First-principles data

Calculations on F on S's site next to Ti on Mo's site in 2H-MoS2 (P63/mmc) (2H polytype, at the measured lattice, charge -1, atom: Ti with 1 F at 2.17 Å and 5 S at 2.39 to 2.40 Å, part of the defect) with PBEsol ΔSCF on r²SCAN geometries (remark: such values missed their lab check, which had only other elements) yield a core-level Ti 2p binding-energy shift (relative to Ti on Mo's site at charge -2) of 0.71 eV.
With PBEsol ΔSCF on r²SCAN geometries, we obtain for a Ti atom (bonded to 1 O at 1.97 Å and 5 N at 2.10 to 2.15 Å; 2.0 Å from the defect's centre; in the electrode's outer plane) at an O vacancy (2.0 Å into the amorphous ZrO2 from the electrode's outer plane) in a stack of amorphous ZrO2 between TiN(001) electrodes with 5.2 more O per nm² (remark: atoms' shifts narrowly missed their lab check; one small model of the interface; includes a wider rearrangement of the stack; atoms move off their sites; the defect has rebonded away from its first site) a core-level Ti 2p binding-energy shift (relative to the same atom without the defect) of -0.13 eV, an initial-state part of the Ti 2p shift (relative to the same atom without the defect) of -0.17 eV and a final-state (screening) part of the Ti 2p shift (relative to the same atom without the defect) of 0.04 eV.
Calculations on the point defect Ti_La in A-La₂O₃ (charge -1, atom: Ti with 4 O at 1.94 to 2.02 Å, part of the defect) with r²SCAN ΔSCF (remark: such values missed their lab check, which had only other elements; the ground state's spin is unsure) yield a core-level Ti 2p binding-energy shift (relative to Ti on La's site at charge +1) of -2.46 eV, an initial-state part of the Ti 2p shift (relative to Ti on La's site at charge +1) of -1.86 eV and a final-state (screening) part of the Ti 2p shift (relative to Ti on La's site at charge +1) of -0.60 eV.
Calculations on the point defect Sc_Ti in rutile TiO₂ (No. 136) (charge -1, atom: Ti with 6 O at 1.90 to 2.00 Å, 3.0 Å from the defect) with PBEsol ΔSCF on r²SCAN geometries (remark: such values missed their lab check, which had only other elements) yield a core-level Ti 2p binding-energy shift (relative to the perfect crystal) of -0.13 eV.
With r²SCAN ΔSCF, we obtain for the Mg_Hf-Ti_Hf associate in monoclinic HfO₂ (charge 0, atom: Ti with 6 O at 1.92 to 2.30 Å, part of the defect) (remark: such values missed their lab check, which had only other elements) a core-level Ti 2p binding-energy shift (relative to Ti on Hf's site at charge 0) of -0.20 eV, an initial-state part of the Ti 2p shift (relative to Ti on Hf's site at charge 0) of -0.26 eV and a final-state (screening) part of the Ti 2p shift (relative to Ti on Hf's site at charge 0) of 0.06 eV.
With r²SCAN ΔSCF, we obtain for a Ti atom (bonded to 1 O at 1.92 Å and 4 N at 1.99 to 2.33 Å; 2.3 Å from the defect's centre; 0.3 Å outside the electrode's outer plane) at an N vacancy (in the electrode's outer plane) in a stack of amorphous SiO2 between TiN(001) electrodes with 1.7 more O per nm² (remark: atoms' shifts narrowly missed their lab check; one small model of the interface) a core-level Ti 2p binding-energy shift (relative to the same atom without the defect) of -0.25 eV.